According to optB88-vdW//rev-vdW-DF2, HI* → H* + I* on Si-terminated NbSi$_{2}$(10$\bar{1}$2) with 5.2 I/nm² preadsorbed (1.53 nm² surface supercell) (remark: the same calculation in rev-vdW-DF2 missed its lab check on clean surfaces' barriers; the surface itself rearranges; the saddle is mainly another motion than the bond's breaking) has an activation barrier from the adsorbed reactant of 0.18 eV, a reverse activation barrier from the separately adsorbed products of 1.36 eV and an energy of the transition state less that on the clean surface, both relative to the gas of -0.14 eV.
At the HSE06 on r2SCAN geometries level, a Zn atom (bonded to 5 O; 3.92 Å from the defect) at an O vacancy (charge +2; the missing O was bonded to 2 In and 2 Zn; nearest metals In at 1.8 Å, Zn at 2.0 Å, Zn at 2.3 Å, In at 3.0 Å and Ga at 3.3 Å) in In-Ga-Zn oxide (amorphous, 2:3:1 metal atomic ratio) (remark: such values missed their lab check; a learned potential made the glass) shows a quadrupole coupling C_Q of ⁶⁷Zn of 20.6 MHz.
At the HSE06 on r2SCAN+rVV10 geometries level, ZrO$_{2}$ (polar orthorhombic, No. 29) doped with Y on 3.12% of cation sites and H on 1.56% of anion sites (zero stress, one Zr$_{31}$YO$_{63}$H SQS supercell, best unconstrained minimum-energy path found for switching 32 f.u.) shows a calculated band gap (at the transition state) of 5.65 eV.
At the HSE06 on r2SCAN geometries level, a Zn atom (bonded to 4 O; 3.60 Å from the defect) at an O vacancy holding two H (charge 0; as two H on metals; the missing O was bonded to 4 Zn; nearest metals Zn at 1.8 Å, Zn at 2.1 Å, Zn at 2.4 Å, Zn at 2.8 Å and Ga at 3.4 Å) in amorphous In-Ga-Zn oxide (In:Ga:Zn = 1:3:6) (remark: such values missed their lab check; a learned potential made the glass) shows a quadrupole coupling C_Q of ⁶⁷Zn of 26.7 MHz.